First-principles data

zircon (ZrSiO$_4$), defect pair of Y substituting for Zr and an O vacancy, net charge +1 e / DFT (r2SCAN) (remark: such values missed their lab check) / initial-state O 1s binding-energy shift from the perfect crystal (one atom 2.1 Å from the defect's centre) 0.22 eV / initial-state O 1s binding-energy shift from the perfect crystal (one atom 2.4 Å from the defect's centre, the lower in value of 2 sorts there) -0.20 eV / initial-state O 1s binding-energy shift from the perfect crystal (mean over 2 atoms 2.4 Å from the defect's centre, the higher in value of 2 sorts there) -0.05 eV / initial-state O 1s binding-energy shift from the perfect crystal (one atom 2.5 Å from the defect's centre) -0.24 eV / initial-state Si 2p binding-energy shift from the perfect crystal (one atom 3.0 Å from the defect's centre) 0.11 eV / initial-state O 1s binding-energy shift from the perfect crystal (mean over 2 atoms 3.2 Å from the defect's centre) -0.09 eV
rhombohedral perovskite LaAlO$_3$, Co substituting for Al, net charge 0 e / DFT (r2SCAN) (remark: such values missed their lab check) / initial-state O 1s binding-energy shift from the perfect crystal (mean over 6 atoms 1.9 Å from the defect's centre) 0.33 eV
monoclinic Ga$_2$O$_3$, defect pair of Ca substituting for Ga and Li in an interstitial position, q = 0, 6-fold coordinated Ga site, host Ga–O bond lengths 1.94–2.07 Å / DFT (r2SCAN) (remark: such values missed their lab check) / initial-state O 1s binding-energy shift from the perfect crystal (one atom 0.6 Å from the defect's centre) -0.44 eV / initial-state O 1s binding-energy shift from the perfect crystal (one atom 2.4 Å from the defect's centre) -0.01 eV / initial-state O 1s binding-energy shift from the perfect crystal (one atom 2.5 Å from the defect's centre) -0.26 eV / initial-state O 1s binding-energy shift from the perfect crystal (one atom 2.7 Å from the defect's centre) -0.52 eV / initial-state O 1s binding-energy shift from the perfect crystal (one atom 3.0 Å from the defect's centre, the lower in value of 2 sorts there) 0.18 eV / initial-state O 1s binding-energy shift from the perfect crystal (one atom 3.0 Å from the defect's centre, the higher in value of 2 sorts there) 0.28 eV
alpha-quartz SiO$_2$, defect pair of Ge substituting for Si and Cu in an interstitial position, net charge +1 e / DFT (r2SCAN) (remark: such values missed their lab check) / initial-state O 1s binding-energy shift from the perfect crystal (one atom 1.2 Å from the defect's centre) 2.15 eV / initial-state O 1s binding-energy shift from the perfect crystal (one atom 1.6 Å from the defect's centre) 1.47 eV / initial-state O 1s binding-energy shift from the perfect crystal (one atom 2.6 Å from the defect's centre) 1.23 eV / initial-state Si 2p binding-energy shift from the perfect crystal (one atom 2.7 Å from the defect's centre) 1.12 eV / initial-state Si 2p binding-energy shift from the perfect crystal (one atom 2.9 Å from the defect's centre) 0.91 eV / initial-state O 1s binding-energy shift from the perfect crystal (one atom 2.9 Å from the defect's centre) 1.25 eV